Computed values

evGW@r²SCAN predicts that the Cd_Zn defect in Cu₂ZnO₄ (space group I4₁/amd) (1 out of 4) (remark: not the ground state; doubtful) has a theoretical widest DOS gap near the Fermi level E_F of 2.079 eV and a theoretical gap between the highest occupied and lowest unoccupied levels of 2.079 eV.
DFT (r2SCAN) predicts that the Sn_Mo defect (site 1 of 2) in BaMo₆Te₆ (space group P6̄) (1 out of 12) has a theoretical widest DOS gap near the Fermi level E_F of 0.242 eV and a theoretical gap between the highest occupied and lowest unoccupied levels of 0.242 eV.